Relaxed structures from a DFT study of randomly placed interstitial B atoms in Al3Sc (Pm-3m); 12.0 per 100 lattice sites

They can include metastable forms, forms that only their symmetry keeps from distorting, and reference structures, such as a clean host or a free molecule. Many lattices were held, and may come from another functional. Learned potentials proposed many of the starting structures, and made any amorphous part.

A periodic cell (156 Al, 25 B and 52 Sc atoms), relaxed in PBEsol with the lattice free:
233
Lattice="0.0029 8.3886 -12.5956 0.0091 12.5886 8.4009 16.6936 0.0101 0.003" pbc="T T T"
Sc 8.309 8.419 -12.571
Al 1.98 8.322 -10.553
Al 14.697 8.409 -10.599
Al 12.668 10.49 -10.561
Al 16.69 10.509 -10.63
Al 6.216 8.335 -10.525
Al 10.494 8.456 -10.539
Al 8.278 10.45 -10.517
Al 4.109 10.493 -10.539
Al 2.093 10.489 -8.572
Sc 4.185 12.583 -8.646
Sc 3.916 8.326 -8.483
Sc 12.801 8.382 -8.463
Al 14.685 10.419 -8.454
B 0.043 10.451 -8.528
Al 6.196 10.454 -8.499
Sc 8.195 12.573 -8.464
Sc 16.655 12.744 -8.546
Al 2.026 6.172 -8.413
Al 6.206 6.239 -8.353
Al 10.497 6.232 -8.382
Al 14.617 6.163 -8.422
Sc 16.649 8.199 -8.405
B 6.147 8.346 -8.422
Sc 8.366 8.326 -8.412
B 10.577 8.331 -8.438
Al 10.504 10.405 -8.377
B 10.415 12.47 -8.352
Sc 12.701 12.427 -8.278
Al 10.426 14.628 -8.331
B 12.531 14.726 -8.303
Al 3.971 10.41 -6.488
Al 4.098 6.208 -6.372
Al 6.282 8.441 -6.365
Al 16.658 10.484 -6.364
Al 6.213 12.431 -6.388
B 4.06 12.519 -6.438
Al 2.015 12.56 -6.365
Al 2.067 4.21 -6.295
Al 6.223 4.225 -6.25
Al 12.583 6.198 -6.316
Al 16.618 6.195 -6.302
Al 1.979 8.301 -6.349
Al 14.592 8.29 -6.314
Al 10.572 8.366 -6.327
Al 8.448 10.464 -6.335
Al 10.486 12.499 -6.262
B 16.677 12.626 -6.268
Al 4.11 14.652 -6.341
Al 8.33 14.65 -6.342
Al 2.073 16.644 -6.308
Al 6.237 16.723 -6.343
Al 8.433 6.252 -6.243
Al 12.71 10.407 -6.217
Al 14.618 12.586 -6.16
Al 0.03 14.713 -6.23
Al 12.613 14.695 -6.214
Al 14.676 16.713 -6.208
Al 10.453 16.797 -6.22
Sc 8.294 16.727 -4.353
Al 2.006 6.2 -4.254
B 6.391 8.311 -4.306
Sc 4.16 8.357 -4.335
Al 6.443 10.382 -4.336
Al 10.561 10.487 -4.295
Al 10.475 14.68 -4.312
Sc 8.365 4.192 -4.203
Sc 12.535 4.171 -4.175
Sc 16.674 4.202 -4.182
Sc 4.162 4.268 -4.179
Al 6.318 6.222 -4.227
Al 10.517 6.215 -4.233
Al 14.576 6.219 -4.231
B 1.938 8.267 -4.248
Sc 12.58 8.323 -4.223
Sc 8.614 8.358 -4.232
Sc 16.434 8.365 -4.231
Al 1.903 10.348 -4.245
Sc 4.005 12.233 -4.195
B 6.276 12.43 -4.248
Sc 8.496 12.616 -4.242
Sc 12.566 12.62 -4.179
B 4.131 14.496 -4.165
Al 6.268 14.577 -4.232
Sc 4.205 16.663 -4.196
Sc 12.562 16.675 -4.179
Sc 0.029 16.76 -4.161
Al 2.041 18.842 -4.217
B 4.15 18.838 -4.232
Al 6.272 18.874 -4.191
Al 10.44 18.918 -4.154
Al 14.681 18.889 -4.195
Al 14.57 10.491 -4.1
Al 2.03 14.639 -4.136
Al 14.676 14.678 -4.088
B 12.571 18.913 -4.148
Sc 0.021 12.527 -4.017
Al 8.399 6.253 -2.168
Al 12.533 6.296 -2.191
Al 10.527 8.416 -2.184
Al 6.266 8.526 -2.163
Al 8.47 10.539 -2.2
Al 12.507 10.489 -2.179
Al 10.456 12.64 -2.198
Al 8.314 2.136 -2.075
Al 12.523 2.15 -2.124
Al 0.04 2.186 -2.087
Al 4.153 2.231 -2.124
Al 10.416 4.178 -2.142
Al 14.637 4.234 -2.137
Al 6.281 4.282 -2.109
Al 2.061 4.359 -2.114
Al 4.203 6.312 -2.112
Al 16.639 6.311 -2.109
Al 1.996 8.41 -2.096
Al 14.597 8.423 -2.101
Al 6.268 12.459 -2.092
Al 14.629 12.592 -2.1
Al 8.329 14.682 -2.106
Al 12.469 14.715 -2.129
Al 2.066 16.725 -2.054
Al 14.64 16.697 -2.071
B 8.357 16.766 -2.093
Al 10.456 16.793 -2.085
Al 4.14 18.808 -2.109
Al 16.688 18.823 -2.111
Al 8.368 18.864 -2.108
Al 12.572 18.866 -2.067
B 4.133 8.396 -2.044
Al 0.047 10.464 -2.001
Al 2.043 12.503 -1.976
B 4.132 12.502 -1.953
Al 4.172 14.648 -2.007
Al 0.096 14.682 -2.032
Al 6.263 16.777 -2.033
Al 4.111 10.438 -1.85
Sc 12.512 4.239 -0.183
Sc 12.522 8.395 -0.152
Sc 8.36 8.558 -0.162
Al 10.463 10.524 -0.182
B 8.363 6.296 -0.066
Al 10.45 6.324 -0.111
Al 14.624 6.352 -0.108
Sc 8.379 12.624 -0.137
Sc 12.376 12.655 -0.122
Sc 4.115 0.043 -0.023
Sc 12.561 0.185 -0.03
Al 6.239 2.146 0.018
Al 10.414 2.098 0.021
Al 2.023 2.187 -0.017
B 4.13 2.244 -0.024
Al 14.678 2.161 -0.036
Sc 8.359 4.062 0.013
Sc 0.003 4.269 -0.041
Sc 4.163 4.469 0.015
Al 2.031 6.383 -0.022
Al 6.284 6.361 -0.035
Sc 16.685 8.44 0.008
Al 14.642 10.511 -0.03
B 14.635 12.617 -0.012
Al 14.635 14.717 0.001
Al 10.416 14.774 0.005
Sc 12.531 16.749 -0.015
Sc 4.18 16.753 0.001
Sc 16.688 16.762 0.01
Al 6.259 10.566 0.079
Sc 0.17 12.62 0.111
Al 2.095 14.74 0.081
Al 6.275 14.72 0.081
Sc 4.205 8.414 0.21
Al 2.097 10.501 0.225
Sc 8.344 16.805 0.168
Sc 4.173 12.648 0.272
Al 6.265 4.233 2.024
B 12.574 4.206 2.037
Al 2.054 4.34 2.006
Al 14.647 4.288 1.959
Al 16.611 6.374 2.008
Al 10.453 4.124 2.102
Al 4.223 6.369 2.149
Al 8.444 6.358 2.066
Al 12.432 6.351 2.13
Al 2.071 8.388 2.137
B 8.39 8.501 2.14
B 12.523 8.512 2.089
Al 14.623 8.5 2.081
Al 10.455 8.555 2.071
Al 8.408 10.561 2.149
B 8.353 12.615 2.145
Al 14.607 12.622 2.126
Al 12.463 14.748 2.123
Al 0.029 14.775 2.126
Al 14.606 16.717 2.107
Al 10.481 16.754 2.146
Al 6.287 8.516 2.182
Al 4.246 10.542 2.247
Al 16.688 10.522 2.162
Al 12.446 10.584 2.154
Al 6.258 12.603 2.214
Al 10.409 12.568 2.173
Al 2.125 12.692 2.234
B 12.464 12.652 2.157
Al 8.391 14.715 2.16
Al 4.212 14.777 2.201
Al 2.095 6.344 4.126
Al 6.261 6.334 4.205
Al 14.602 6.37 4.232
Sc 16.667 8.282 4.215
Sc 4.176 8.392 4.219
Al 2.16 10.534 4.242
Sc 16.697 12.81 4.208
Al 14.605 14.769 4.225
B 0.075 10.53 4.269
Al 14.672 10.56 4.275
Sc 4.19 12.683 4.277
Al 10.446 14.726 4.291
Al 2.108 14.798 4.262
Al 6.263 14.771 4.296
Sc 8.386 8.432 4.398
Sc 12.566 8.601 4.371
Al 6.239 10.526 4.362
Al 10.414 10.549 4.437
Sc 8.333 12.642 4.414
Sc 12.553 12.587 4.404
Al 4.142 10.491 6.262
Al 6.255 12.642 6.349
Al 2.068 12.687 6.283
Al 14.681 12.718 6.33
Al 0.037 10.474 6.357
Al 8.327 10.542 6.381
Al 12.56 10.55 6.386
Al 10.413 12.66 6.398
Sc 0.042 12.588 8.347

A periodic cell (156 Al, 25 B and 52 Sc atoms), relaxed in PBEsol with the lattice free:
233
Lattice="-12.724 -8.4533 -4.1147 -8.4309 4.1058 12.4274 -4.1308 12.5541 -8.3077" pbc="T T T"
Sc -16.789 4.046 -12.148
Al -14.643 4.106 -10.379
Al -12.54 6.226 -10.396
Sc -8.351 8.478 -8.368
Al -14.822 1.96 -8.301
Sc -17.018 4.017 -8.292
B -14.76 4.065 -8.325
Sc -12.514 4.203 -8.285
Al -14.72 6.175 -8.264
Al -10.501 6.285 -8.312
Sc -12.622 8.287 -8.313
Al -6.2 10.427 -8.285
Al -14.833 4.017 -6.256
Al -12.55 6.281 -6.324
Al -10.476 8.32 -6.251
Al -12.746 -2.243 -6.171
Al -10.804 -0.161 -6.241
Al -14.834 -0.098 -6.202
Al -16.934 1.897 -6.216
Al -12.741 1.977 -6.234
Al -8.745 2.005 -6.189
Al -18.993 3.942 -6.163
Al -10.552 4.161 -6.198
Al -20.999 6.141 -6.153
Al -16.912 6.136 -6.241
Al -8.382 6.267 -6.234
Al -14.706 8.206 -6.242
Al -6.28 8.321 -6.226
Al -4.228 10.345 -6.191
Al -8.398 10.364 -6.248
Al -6.269 12.458 -6.191
Sc -12.733 4.245 -4.445
Al -14.802 6.179 -4.254
Sc -8.929 -0.209 -4.162
Al -14.761 1.891 -4.235
Al -10.956 1.986 -4.159
B -16.905 6.189 -4.169
Al -10.493 6.233 -4.185
Al -6.169 6.16 -4.161
Sc -8.347 8.246 -4.17
Sc -4.182 8.296 -4.155
Sc -16.801 8.441 -4.152
B -12.548 10.284 -4.227
Al -10.429 10.299 -4.182
Al -6.294 10.314 -4.151
Sc -8.356 12.339 -4.182
Sc -12.684 -4.289 -4.058
Al -10.707 -2.312 -4.098
Al -14.821 -2.221 -4.095
Sc -12.748 -0.216 -4.142
Sc -16.895 -0.137 -4.15
Al -6.887 1.8 -4.089
Al -18.963 1.898 -4.126
B -8.922 2.095 -4.078
Sc -16.839 3.917 -4.122
B -6.099 3.858 -4.119
Sc -8.405 4.301 -4.142
Sc -3.819 4.446 -4.094
Al -18.989 6.187 -4.124
Sc -12.655 8.058 -4.135
Al -14.66 10.386 -4.145
B -12.459 3.894 -2.273
Al -14.595 3.986 -2.332
Al -6.042 -0.036 -2.157
Al -4.159 2.154 -2.197
Al -14.783 -4.268 -2.074
Al -6.443 -4.15 -2.052
Al -16.863 -2.161 -2.107
Al -12.72 -2.216 -2.051
Al -8.65 -2.231 -2.055
Al -18.977 -0.129 -2.076
Al -14.8 -0.125 -2.091
Al -12.744 1.828 -2.093
Al -16.816 1.86 -2.102
Al -12.596 6.089 -2.123
Al -20.953 6.168 -2.078
Al -16.77 6.271 -2.104
Al -8.406 6.275 -2.052
Al -18.955 8.311 -2.069
Al -10.428 8.273 -2.1
Al -6.275 8.289 -2.079
Al -14.734 8.386 -2.065
Al -12.517 10.332 -2.139
Al -8.35 10.341 -2.06
Al -10.334 12.401 -2.066
Al -12.752 -6.366 -2.011
Al -10.591 -4.383 -2.042
Al -10.709 -0.093 -1.998
Al -8.641 2.04 -1.977
Al -1.99 4.092 -1.979
Al -10.425 4.2 -2.017
Al -6.316 4.179 -2.002
Al -4.152 6.296 -2.019
Al -16.876 10.373 -2.05
Al -18.795 4.01 -1.943
Sc -16.4 4.117 -0.323
B -6.323 -0.005 -0.126
Al -6.326 2.101 -0.056
Al -18.852 6.171 -0.078
Al -10.223 14.611 -0.081
Sc -12.723 -4.424 0.041
Sc -16.767 -4.128 0.029
B -12.67 -2.19 0.046
Al -14.757 -2.121 0.033
Al -6.385 -2.126 -0.047
Sc -16.855 -0.131 -0.011
Sc -8.613 -0.112 0.018
Sc -4.006 -0.008 -0.042
Al -18.934 1.902 -0.005
Al -14.797 1.866 -0.003
Sc -12.776 3.946 -0.017
Sc -20.93 4.038 0.024
Sc -8.433 4.174 0.029
Sc -4.181 4.161 -0.007
Al -14.659 6.325 -0.033
B -12.566 6.253 -0.024
Al -10.46 6.29 0
Al -6.294 6.253 0.008
Sc -20.989 8.188 0.039
Sc -16.826 8.286 -0.014
Sc -8.338 8.325 -0.012
Sc -12.572 8.491 -0.027
Al -19.005 10.291 0.007
Al -14.762 10.384 0.037
Al -10.335 10.375 -0.007
Sc -12.423 12.313 -0.027
B -14.732 12.512 -0.027
Al -14.803 -6.422 0.051
Al -10.587 -2.239 0.05
Sc -12.652 0.046 0.109
Al -10.55 2.037 0.073
Al -2.018 2.145 0.123
Al -23.081 6.131 0.052
Sc -8.247 12.459 0.059
B -18.599 4.037 0.389
B -17.404 4.055 1.696
Al -8.473 -2.214 2.011
Al -6.281 -0.061 1.991
Al -16.871 1.942 2.026
Al -8.473 2.101 2.045
Al -6.316 4.212 2.007
Al -16.754 6.152 1.986
Al -8.479 6.332 2.042
Al -18.931 8.114 2.036
Al -16.891 10.3 2.04
Al -14.709 12.532 2.05
Al -14.766 -4.213 2.141
Al -16.824 -2.087 2.127
Al -12.657 -2.137 2.131
Al -18.991 -0.061 2.117
Al -14.8 0.016 2.124
Al -21.099 1.907 2.146
Al -4.178 2.079 2.057
Al -23.227 4.039 2.131
Al -14.809 4.048 2.06
Al -10.523 4.188 2.06
Al -21.069 6.159 2.139
Al -12.624 6.212 2.112
Al -14.747 8.238 2.103
Al -10.449 8.416 2.058
Al -12.627 10.377 2.079
Al -8.275 10.385 2.055
Al -10.356 12.491 2.058
Al -12.418 14.624 2.061
Al -10.565 0.014 2.156
Al -12.604 1.981 2.24
B -12.611 4.065 2.216
Al -19.364 4.015 2.357
Sc -16.845 -4.215 4.134
Al -18.926 -2.116 4.116
Sc -8.324 -0.062 4.109
Al -23.126 2.023 4.134
B -8.457 2.141 4.146
Al -6.29 2.178 4.129
Sc -17.155 4.056 4.113
B -6.305 4.333 4.096
Al -10.503 6.431 4.093
Al -6.267 6.41 4.14
Sc -12.625 8.359 4.088
Sc -8.362 8.388 4.127
B -16.841 10.326 4.118
Al -14.738 10.341 4.096
Al -10.488 10.397 4.125
Sc -12.714 12.448 4.091
Al -14.805 -2.125 4.16
Sc -21.136 -0.15 4.199
Sc -16.915 -0.092 4.164
Sc -12.673 -0.131 4.18
Al -19.116 1.872 4.212
Al -14.808 1.958 4.197
B -4.159 2.037 4.177
Sc -21.223 4.022 4.218
B -14.862 4.093 4.182
Sc -8.574 4.398 4.213
Al -19.145 6.135 4.212
Al -14.773 6.192 4.229
Sc -16.944 8.07 4.169
B -10.448 12.49 4.163
Al -10.559 1.981 4.358
Sc -12.565 4.159 4.456
Al -16.926 -2.204 6.248
Al -14.866 -0.095 6.215
Al -10.593 -0.134 6.206
Al -17.082 1.854 6.209
Al -8.296 2.054 6.197
Al -15.21 3.875 6.21
Al -6.191 4.306 6.2
Al -8.409 6.397 6.228
Al -12.406 6.47 6.164
Al -14.69 8.268 6.185
Al -10.423 8.436 6.158
Al -12.644 10.402 6.174
Al -18.786 -4.336 6.257
Al -21.011 -2.141 6.327
Al -19.028 -0.195 6.253
Al -12.718 1.867 6.258
Al -10.557 4.238 6.412
Sc -12.994 4.282 7.843
B -13.423 6.675 8.071
B -8.172 2.03 8.242
Al -10.334 2.061 8.199
Sc -16.965 -0.186 8.312
Sc -12.864 -0.203 8.329
Al -14.886 1.789 8.287
B -15.119 3.815 8.312
Sc -8.291 4.298 8.253
Al -10.448 6.31 8.289
Al -18.995 -2.273 8.369
B -10.836 4.165 8.662
B -12.108 4.076 9.939
Al -12.656 1.963 10.259
B -8.114 4.227 10.499
Al -10.167 4.223 10.675

A periodic cell (156 Al, 25 B and 52 Sc atoms), relaxed in PBEsol with the lattice free:
233
Lattice="-4.2993 12.4854 -0.0273 -0.0703 0.0128 -16.7007 -16.8657 -4.0507 -0.0673" pbc="T T T"
Sc -16.986 0.226 -16.768
B -19.114 8.306 -16.761
Sc -16.891 8.586 -16.766
Sc -4.133 -0.123 -16.696
B -10.573 0.198 -16.667
Al -10.741 2.269 -16.658
B -6.694 3.832 -16.713
Al -6.562 6.133 -16.724
Al -10.84 6.423 -16.738
Sc -8.635 8.28 -16.741
Al -10.635 10.422 -16.706
Al -10.593 -1.897 -16.633
Sc -12.891 0.098 -16.615
Sc -8.293 0.159 -16.633
B -7.86 2.538 -16.616
Sc -8.969 4.491 -16.594
Sc -12.859 8.438 -16.612
Al -15.146 4.334 -15.106
Al -17.076 6.434 -14.859
Al -17.035 2.184 -14.78
Al -19.129 4.333 -14.815
Al -17.009 -2.028 -14.692
Al -4.26 6.224 -14.67
Al -6.463 8.285 -14.667
Al -4.348 10.257 -14.676
Al -12.765 -1.956 -14.563
Al -6.208 -0.065 -14.634
Al -2.174 -0.131 -14.585
Al -14.874 0.088 -14.6
Al -10.644 0.117 -14.585
Al -4.098 2.038 -14.627
Al -12.791 2.186 -14.593
Al -8.695 2.259 -14.607
Al -2.234 4.149 -14.65
Al -6.439 4.282 -14.603
Al -12.811 6.4 -14.603
Al -8.714 6.406 -14.6
Al -19.107 8.436 -14.64
Al -14.935 8.393 -14.61
Al -10.702 8.439 -14.614
Al -8.517 10.349 -14.634
Al -12.807 10.457 -14.639
B -4.383 12.349 -14.616
Al -10.913 4.323 -14.515
B -13.163 4.294 -14.357
B -14.464 4.328 -13.156
Sc -16.891 4.419 -12.855
Al -19.02 2.104 -12.654
B -16.917 2.149 -12.687
Al -19.078 6.36 -12.695
Al -10.658 -2.051 -12.578
Al -14.758 -1.941 -12.559
Sc -16.963 -0.07 -12.623
Sc -8.614 -0.039 -12.568
B -6.348 0.018 -12.558
Sc -12.704 0.129 -12.554
Al -14.793 2.189 -12.569
Al -6.406 2.156 -12.605
Sc -4.287 4.171 -12.599
Sc -8.646 4.44 -12.568
Al -14.803 6.422 -12.561
B -6.357 8.322 -12.555
Sc -17.008 8.386 -12.63
Sc -4.122 -0.017 -12.513
Al -2.222 2.097 -12.5
Al -10.637 2.156 -12.491
B -8.538 2.222 -12.523
Al -6.34 6.226 -12.511
Sc -4.099 8.225 -12.533
Sc -8.625 8.352 -12.49
Sc -12.782 8.453 -12.54
Al -10.674 10.417 -12.51
Sc -16.927 -3.969 -12.438
Al -10.697 6.421 -12.431
Al -6.4 10.412 -12.405
Sc -12.465 4.245 -12.147
Al -18.924 4.243 -10.562
B -16.826 4.271 -10.567
Al -16.926 6.361 -10.575
Al -19.024 8.387 -10.616
Al -12.703 -1.955 -10.536
Al -16.859 -1.907 -10.475
Al -14.774 0.097 -10.48
Al -6.442 0.087 -10.467
Al -2.193 0.062 -10.494
Al -16.888 2.131 -10.528
Al -4.342 2.196 -10.495
Al -14.753 4.265 -10.547
Al -6.349 4.279 -10.464
Al -4.088 6.157 -10.454
Al -8.496 6.266 -10.451
Al -6.233 8.265 -10.462
Al -14.875 8.396 -10.542
Al -10.711 8.438 -10.493
Al -4.077 10.32 -10.529
Al -8.602 10.452 -10.466
Al -8.585 -1.984 -10.445
Al -10.647 0.058 -10.443
Al -12.723 2.085 -10.383
Al -8.499 2.226 -10.425
Al -2.174 4.074 -10.439
Al -12.812 6.419 -10.383
Al -10.51 4.315 -10.291
Sc -21.049 8.373 -8.629
Sc -16.984 8.426 -8.609
Al -14.772 -1.932 -8.501
Al -18.967 6.295 -8.487
Al -6.426 10.356 -8.483
Al -10.617 -1.917 -8.436
B -2.174 -0.01 -8.443
Sc -16.889 0.097 -8.426
Sc -12.697 0.081 -8.382
Sc -8.482 0.143 -8.414
Sc -4.456 0.245 -8.362
Al -18.981 2.061 -8.416
Al -14.79 2.118 -8.392
Al -2.134 2.122 -8.371
Al -10.601 2.184 -8.405
Al -6.433 2.25 -8.415
Sc -12.754 4.222 -8.442
Sc -8.449 4.264 -8.36
Al -6.261 6.178 -8.371
Al -14.87 6.301 -8.392
Sc -8.431 8.194 -8.371
Sc -3.977 8.244 -8.41
B -6.203 8.268 -8.374
B -10.694 8.415 -8.41
Sc -12.947 8.49 -8.367
B -8.623 10.469 -8.364
Sc -16.961 4.182 -8.314
Sc -4.248 4.153 -8.339
Al -10.647 6.272 -8.272
Al -10.774 10.569 -8.341
Al -12.705 -1.967 -6.374
Al -8.605 -1.849 -6.351
Al -14.832 0.006 -6.358
Al -10.58 0.132 -6.364
Al -12.71 2.171 -6.395
Al -14.82 4.193 -6.354
Al -12.835 6.276 -6.406
B -21.16 8.409 -6.378
B -16.997 8.413 -6.378
Al -14.934 8.463 -6.428
Al -16.89 -1.963 -6.346
Al -2.116 0.012 -6.322
Al -6.43 0.157 -6.268
Al -16.925 2.119 -6.326
Al -8.536 2.204 -6.31
Al -2.146 4.125 -6.272
Al -10.603 4.218 -6.328
Al -6.364 4.172 -6.251
Al -19.009 4.335 -6.278
Al -8.453 6.181 -6.261
Al -4.204 6.214 -6.266
Al -16.918 6.306 -6.336
Al -6.296 8.306 -6.273
Al -19.07 8.394 -6.289
Al -10.711 8.411 -6.336
Al -4.196 10.346 -6.282
Al -8.451 10.412 -6.277
Al -4.241 2.188 -6.238
Sc -12.695 0.146 -4.398
Sc -12.944 8.568 -4.426
Al -10.598 10.505 -4.39
Al -10.615 -1.859 -4.255
Sc -4.07 0.024 -4.278
Sc -16.937 0.101 -4.267
Al -14.876 2.125 -4.296
Sc -16.927 4.227 -4.276
B -12.768 6.298 -4.313
Al -10.621 6.263 -4.293
B -10.639 8.423 -4.264
Al -6.403 10.33 -4.259
Al -14.826 -1.978 -4.152
B -6.34 0.098 -4.157
Al -10.598 2.221 -4.235
Al -2.161 2.165 -4.191
Sc -12.747 4.075 -4.232
Sc -8.514 4.216 -4.18
Sc -4.234 4.185 -4.183
Al -14.871 6.239 -4.249
Al -6.362 6.18 -4.21
Al -2.17 6.247 -4.21
Al -19.051 6.28 -4.183
Sc -8.402 8.251 -4.238
Sc -4.311 8.26 -4.216
Sc -8.615 0.165 -4.149
Al -6.358 2.19 -4.12
B -19.079 8.389 -4.128
Sc -16.794 8.442 -4.114
Sc -0.173 0 -4.023
Al -16.961 -1.893 -2.198
Al -14.862 0.112 -2.206
B -12.757 0.144 -2.167
Al -4.091 2.069 -2.154
Al -16.927 2.185 -2.218
Al -14.898 4.201 -2.172
Al -19.084 4.256 -2.21
Al -12.813 6.353 -2.169
Al -4.382 10.203 -2.175
Al -12.677 -1.927 -2.134
Al -8.46 -1.892 -2.062
Al -6.22 -0.134 -2.082
Al -2.227 -0.062 -2.142
Al -10.613 0.147 -2.083
Al -12.78 2.216 -2.124
Al -10.662 4.211 -2.134
Al -6.352 4.194 -2.144
Al -2.153 4.212 -2.128
Al -8.562 6.243 -2.123
Al -4.29 6.205 -2.137
Al -16.863 6.307 -2.143
Al -6.424 8.21 -2.123
Al -18.945 8.409 -2.104
B -12.727 8.51 -2.142
Al -10.596 8.464 -2.119
Al -14.822 8.556 -2.099
Al -8.45 10.348 -2.14
Al -8.559 2.252 -2.025
Sc -17.033 4.22 -0.182
Al -19.109 6.205 -0.191
Al -14.925 6.392 -0.151
Sc -4.478 12.256 -0.222
B -16.95 -2.006 -0.116
Al -14.822 -2.024 -0.076
Al -2.174 2.072 -0.058
Al -14.879 2.189 -0.108
Sc -12.768 4.291 -0.091
Sc -4.356 8.207 -0.056
Al -5.854 1.826 -0.039
Sc -4.204 4.173 -0.042
Al -2.213 6.246 -0.039
Al -6.466 10.21 -0.046
